DFT results

| Crystal | Symmetry | Case | Method | Remark | Surface energy [J/m2] | expt. |
|---|---|---|---|---|---|---|
| wurtzite GaAs | P63mc | (11-20) surface, 4.0 Å film | PBEsol | - | 0.5 | GaAs (zinc-blende, F-43m): surface energy 0.86 J/m² ((110) face) |
| Ga₃As₂Sb | P3m1 | (112̄0)-oriented surface, 8.3 Å slab | PBEsol | - | 0.6 | - |
| RhNi₂Al₃ | C2/m | (001)-oriented surface, 18.7 Å slab | PBE | doubtful: it includes the strain energy of another functional's geometry | 1.5 | - |
| beta-silicon nitride | - | (0001)-oriented surface, 5.9 Å slab | PBEsol+D3 | doubtful: it includes the strain energy of another functional's geometry | 3.1 | Si3N4 (phase not stated): mean surface energy 1.8 J/m² (powder, clean, not oxidised) |
| LaAu₂Si₂ | I4/mmm | (100)-oriented surface, 8.8 Å slab | r²SCAN | doubtful: it includes the strain energy of another functional's geometry | 1.2 | - |
| Sr₂SeS | P4/mmm | (110)-oriented surface, 9.3 Å slab | PBE | - | 0.4 | - |
| AlAs (aluminum arsenide) | - | (110)-oriented surface, 6.1 Å slab | LDA | - | 1.0 | - |
| WMo₆ | R3̄ | (112̄0)-oriented surface, 5.9 Å slab | PBEsol | - | 3.4 | - |
| CsAgF3 | I4/mcm | (100) surface, 12.6 Å film | r²SCAN | - | 0.4 | - |
| FeSi-type ruthenium monosilicide | - | (001)-oriented surface, 4.7 Å slab | PET-MAD-S 1.6+D3(BJ) (machine-learned potential) | - | 2.6 | - |
| FeRu | P4/mmm | (110)-oriented surface, 7.3 Å slab | LDA | doubtful: it includes the strain energy of another functional's geometry | 3.5 | - |
| Cs₂TlFeF₆ | Fm3̄m | (110)-oriented surface, 9.9 Å slab | PBE | - | 0.2 | - |
| PdNiSi₂ | Pmm2 | (110)-oriented surface, 9.1 Å slab | r²SCAN | - | 0.8 | - |
| Sc4AlN5 | C2/m | (100) surface, 4.5 Å film | PBE | - | 3.3 | - |
| β-manganese pyrovanadate | - | (010)-oriented surface, 12.8 Å slab | r2SCAN+rVV10 | doubtful: it includes the strain energy of another functional's geometry | 0.9 | - |
| hexagonal niobium disilicide | - | (0001)-oriented surface, 8.8 Å slab | PBE | - | 2.2 | - |